hexagonal La$_{2}$O$_{3}$, F$_\text{i}$, lowest-energy state along the hop path | r²SCAN (remark: not checked against measurements) | lowest principal value of the elastic dipole (positive if it expands the crystal) (charge -1, Fermi level at the valence band top) 0.8 eV | middle principal value of the elastic dipole (positive if it expands the crystal) (charge -1, Fermi level at the valence band top) 6.9 eV | highest principal value of the elastic dipole (positive if it expands the crystal) (charge -1, Fermi level at the valence band top) 6.9 eV
C–Sn pair (neutral atoms, isolated), lowest-energy state found, with respect to the isolated atoms | scalar-relativistic r²SCAN (remark: not checked against measurements) | interaction energy (1 Å apart) 48.99 eV | interaction energy (1.1 Å apart) 30.55 eV | interaction energy (1.2 Å apart) 18.45 eV | interaction energy (1.3 Å apart) 10.44 eV | interaction energy (1.4 Å apart) 5.176 eV | interaction energy (1.5 Å apart) 1.823 eV
interstitial H near the interface of amorphous Al2O3 on amorphous In3GaZn2O8, 2.1 Å into the amorphous In3GaZn2O8 from interface 1, bonded to 1 O at charge +1, bonded to 1 In + 1 Zn at charge -1, Fermi level at the VBM of amorphous In3GaZn2O8, against H2 molecules | HSE06 (remark: one site in one model; includes a wider rearrangement of the stack; not checked against measurements) | formation energy (charge +1) -3.21 eV
electron-attachment-induced fragmentation of vapor-phase InCl$_{3}$(NH$_{3}$) into InCl$_{2}$(NH$_{3}$)⁻ and neutral Cl | r²SCAN-D4//ωB97X-D3(BJ) (remark: not checked against measurements) | thermochemical threshold energy at 0 K 1.35 eV
bare Mo(110), (1-ethyl-1,4-cyclohexadiene)(ethylbenzene)ruthenium adsorbed, 1.12 nm² cell | r²SCAN+rVV10 (remark: crowded by its periodic images; the adsorbed molecule has a nearly broken bond) | molecular adsorption energy (negative if bound) -4.57 eV
aqueous equilibrium [WO3(OH)]⁻ + C2H4O2 + H2O ⇌ [WO2(C2H3O2)(OH)2(H2O)]⁻, ligand, in any protonation state: acetate | r²SCAN-D4/SMD//B3LYP-D4 with 12 explicit outer waters (remark: not checked against measurements, and ωB97M-V/SMD's mean absolute error on binding constants is 1.8 log units) | log10 of the equilibrium constant at 25 °C 1.4
bare ruthenium(0001), trichloro(cyclopentadienyl)hafnium adsorbed on a full inhibitor layer of acetic acid (bound by AcOH → C2H3O2* + ½ H2; 7.6 per nm²), less one molecule per cell,, 1.57 nm² of surface per supercell | r²SCAN+rVV10 | shortest distance from the molecule's Cl to an inhibitor's H 2.55 Å | height of the precursor's Hf above the undisturbed layer's top heavy atom 2.8 Å | net Bader charge of the adsorbed molecule 0.02 e
amorphous InGaZnO$_{4}$ surface bearing 6.9 OH groups per nm², reaction Ru(tmm)(CO)3 → Ru(tmm)(CO)2* + CO (Ru(tmm)(CO)3 = tricarbonyl(trimethylenemethane)ruthenium) at a full inhibitor layer of butanethiol (bound by BuSH + OH* → C4H9S* + H2O; 5.2 per nm²), less one molecule per cell,, 1.16 nm² slab cell, gas phase at 10 Pa | transition-state theory on HSE06-D3(BJ)//r²SCAN+rVV10 (remark: not checked against measurements; a higher saddle may lie on the way; no saddle was found; one patch of a glass that a learned potential made; the products lie above the transition state; the slab has a lower form; with estimated vibrations) | log10 of the net rate per site in s⁻¹, ignoring competing reactions (150 °C) -29.9 | log10 of the net rate per site in s⁻¹, ignoring competing reactions (250 °C) -24.2 | log10 of the net rate per site in s⁻¹, ignoring competing reactions (350 °C) -20.4
rutile-type TiO$_{2}$ with 6 Sn substituted for Ti per 8 formula units, one quasi-random cell, stress-free, space group Imm2, the ideal rutile cell's axes a ≤ b, single domain at 0 K and fixed strain | LDA (remark: the same calculation in r2SCAN+rVV10 missed its lab check; a very soft mode makes the permittivity uncertain along one axis; functionals disagree over twofold along one direction; functionals disagree on whether it's polar; undoped rutile TiO2 comes out much too soft) | lowest principal static permittivity 17.1 | middle principal static permittivity 21.1 | highest principal static permittivity 314
Ga$_{2}$O$_{3}$ in the amorphous phase, Ga atom (bonded to 4 O at 1.82 to 1.90 Å), defect-free quenched configuration #2 | HSE06 on r²SCAN geometries (remark: such values missed their lab check; a learned potential made the glass; the sign means little, as η is near 1) | quadrupole coupling C_Q of ⁷¹Ga -9.1 MHz
sinoite (Si$_{2}$N$_{2}$O), (N$_\text{O}$–H$_\text{i}$) defect complex, charge -1, spin 1/2, about Cs symmetry, nucleus: H with 1 N at 1.03 Å, part of the defect, 2.42 Å from the atom with the most spin | HSE06 (remark: this charge is never the stable one) | isotropic ¹H hyperfine coupling a 153 MHz | axial ¹H hyperfine coupling b (A∥ = a + 2b) 1.01 MHz | net spin on the atom (in its Voronoi cell) 0.085 electrons | net s spin on the atom (in its PAW sphere) 0.037 electrons | net p spin on the atom (in its PAW sphere) -0.002 electrons
the gas-phase dissociative ionization e⁻ + Si(OMe)2(OEt) → Si(OMe)(OEt)⁺ + OCH3 + 2 e⁻ | ωB97M-V//ωB97X-D3(BJ) (remark: not checked against measurements) | thermochemical threshold energy at 0 K 11.09 eV
adlayer of vtms on Cu(111), 0.9 nm² cell, vtms: vinyltrimethylsilane, SiC5H12 | r²SCAN+rVV10//rev-vdW-DF2 (remark: not checked against measurements) | mean adsorption energy per adsorbate (negative if bound) (1.1 per nm²) -0.91 eV | mean adsorption energy per adsorbate (negative if bound) (2.2 per nm²) -0.88 eV
Ni_5 on α-cristobalite SiO$_{2}$(101) with 4.9 F/nm², lowest-energy isomer identified, without surface reaction | r²SCAN+rVV10 (remark: this method missed its lab check; rests on an intact structure that is metastable against reacting with the surface) | energy to split into adsorbed clusters of 3 and 2 atoms 3.21 eV
β-MoSi2 [P6222], interstitial H | r²SCAN (remark: may be far off, from a poor partition) | Bader charge of the H atom (defect charge +1) -0.61 e
splitting of Ir(PF$_{3}$)$_{2}$* into Ir(PF$_{3}$)* + PF$_{3}$* on the mixed aluminum/iridium-terminated IrAl(110) surface | rev-vdW-DF2 (remark: an earlier saddle may be higher) | Ir-P distance in the transition state (breaking bond) 3.55 Å | magnitude of the transition state's imaginary frequency (rigid slab) 29 cm-1 | net Bader charge on the adsorbate in the transition state -0.70 e | zero-point correction to the forward barrier -0.01 eV
rutile TiO$_{2}$ codoped with 1 Ca_Ti and 2 F_O per 8 f.u., minimum-energy configuration among those examined, symmetry P1, at zero applied stress | GGA-PBEsol (remark: not checked against measurements) | lowest zone-center optical phonon (24-atom cell, no LO-TO splitting) 79 cm-1 | highest zone-center optical phonon (24-atom cell, no LO-TO splitting) 803 cm-1
α-Al$_{2}$O$_{3}$ [R-3c], (Mg$_\text{Al}$–H$_\text{i}$) defect complex, charge +1, spin 1/2, about C1 symmetry, nucleus: Al with 6 O at 1.84 to 2.05 Å, 1.99 Å from the atom with the most spin | DD-PBE0 on HSE06 geometries (remark: this charge is never the stable one) | net spin on the atom (in its Voronoi cell) -0.006 electrons
aqueous cleavage of the Si-B bond of SiH2(OH)-BH3⁻ (a cluster model of boron-doped silicon) by water, 3 additional explicit water molecules, pure water, direct pathway without an adduct, not the lowest path found | DLPNO-CCSD(T)/CBS//B3LYP-D4 plus ωB97M-V/SMD solvation (remark: this method missed its lab check) | Gibbs energy barrier at 25 °C (largest rise from the reactants or any minimum reached first) 151.5 kJ/mol
Si–N bond cleavage in Si(CH$_{3}$)$_{2}$(NH$_{2}$)-NHSiH$_{3}$ (a cluster model of SiCN) by HF together with H$_{3}$O⁺ in aqueous solution, associative mechanism, 3 additional explicit waters, preformed etchant complex at 1 mol/L | ωB97M-V/SMD//B3LYP-D4 (remark: this method missed its lab check; in ωB97M-V/SMD it lies below a neighboring minimum, so is no barrier from that side) | Gibbs energy of the second transition state relative to the separated reactants (H transfer, 25 °C) -47.9 kJ/mol
Ge, Mn$_\text{i}$, net spin moment: 5 μB for charge +2, 4 μB for charge +1 | DD-r²SCAN (remark: the carrier changes its orbital on the way; such barriers missed their lab check, and real ones can be far lower) | Marcus capture barrier (electron capture at charge +2) 0.27 eV | classical capture barrier from the configuration-coordinate curves (hole capture at charge +1) 0.25 eV | Marcus capture barrier (hole capture at charge +1) 0.29 eV
clean p(2×2) Si(100) with tilted (buckled) surface dimers and adsorbed SiH$_{2}$, intact molecule, surface coverage 0.85 nm^-2 | HSE06-D3//r²SCAN+rVV10 (remark: the same calculation in r2SCAN+rVV10 missed its lab check) | adsorption energy (negative if bound) -3.67 eV
bare, unpassivated NiSi(010) (space group No. 62, Pnma setting, b shortest), surface Si atom (bonded to 4 Ni and Si, and to C of the adsorbate; 0.2 Å above the adsorbate-free surface's top heavy atom) beside reacted AlMe2Cl (split into CH3AlCl (on Ni and Si) and CH3 (on Si)), surface coverage 0.89 nm⁻² | r²SCAN on r²SCAN+rVV10 geometries (remark: the thin slab distorts; the surface is metastable, as it has a lower form; other products may be lower) | Bader charge of Si (ground state) 0.96 e | Bader charge of Si (with the core hole, counting its charge) 0.03 e
trivalent silicon defect bonded to three oxygen atoms near the SiO$_{2}$/Si(001) interface in model 3, 3.6 Å into the amorphous SiO2 from interface 2, total charge 0, reaction: Si• + HCl → Si-Cl + H | LC-ωPBE (remark: one path at one site in one model; the released atom ends up bonded, not free; not checked against measurements) | forward barrier 0.41 eV
wet-chemical scission of the organosilicate low-k model compound Si(OH)$_{3}$–CH$_{3}$ at its Si–C bond by two molecules of HF in aqueous medium, associative mechanism, 3 additional explicit waters, preformed etchant complex at 1 mol/L | ωB97M-V/SMD//B3LYP-D4 (remark: this method missed its lab check) | electronic energy of the reactant complex relative to the separated reactants -41.1 kJ/mol | electronic energy of the first transition state relative to the separated reactants (Si-F forms) -1.1 kJ/mol | electronic energy of the intermediate relative to the separated reactants (adduct) -11.4 kJ/mol | electronic energy of the second transition state relative to the separated reactants (Si-C breaks and 2 H transfers) 98.7 kJ/mol | electronic energy of the product complex relative to the separated reactants -138.4 kJ/mol
fluorinated rutile SnO$_{2}$(110) surface with 4.7 terminal and 4.7 bridging F atoms per nm², etch step *SnF + HCl(g) → *SnF-Cl + H (on 1 F) (HCl splitting its H-Cl bond), periodic surface cell, 1.29 nm² in area | rev-vdW-DF2//r²SCAN+rVV10 (remark: not checked against measurements; other bonds change too; sensitive to the slab's thickness) | energy of the same dissociation (from the separated reactants to its lowest product found, which may be bonded otherwise than in the equation) 1.13 eV
AlN with 8.33% cation-site B doping in the layered-hexagonal (h-BN-type) phase, layers held planar, fully relaxed Al$_{44}$B$_{4}$N$_{48}$ supercell, one special quasi-random structure | r²SCAN+rVV10 (remark: not checked against measurements) | energy relative to the wurtzite phase 271.3 meV per formula unit
Be–Pd pair (neutral atoms, isolated), lowest state found, impact parameter b = 0, vs. E$_{cm}$ | scalar-relativistic r²SCAN (remark: not checked against measurements) | distance of closest approach (at 1 eV) 1.394 Å | distance of closest approach (at 3 eV) 1.320 Å | distance of closest approach (at 10 eV) 1.171 Å | distance of closest approach (at 30 eV) 0.987 Å | distance of closest approach (at 100 eV) 0.762 Å | distance of closest approach (at 300 eV) 0.549 Å
WO$_{3}$ [P2$_{1}$/c], Ge$_\text{W}$ | HSE06 (remark: a charge may not be stable; a further charge may be stable) | lowest stable charge -2 e
SiH2Cl2 adsorbed on bare Pt(111), coverage 0.94 per nm², reacted: split into SiCl2 (on Pt) and 2 × H (on Pt), 2 Si-H bonds opened | r²SCAN+rVV10 | shortest bond from adsorbate Si to surface Pt 2.28 Å | shortest bond from adsorbate H to surface Pt 1.83 Å
gaseous GeClI3, name: chlorotriiodogermane | ωB97M-V without VV10//ωB97X-D3(BJ) | dipole moment 0.82 D
one Pt atom on free-standing pristine monolayer h-BN | r²SCAN+rVV10 (remark: this method missed its lab check) | binding energy (at its deepest site, against the free atom, positive if bound) 1.71 eV | energy relative to the free atom (at the transition state for passing through) 4.08 eV | energy relative to bulk Pt (at its deepest site) 4.40 eV | energy relative to bulk Pt (at the transition state for passing through) 10.19 eV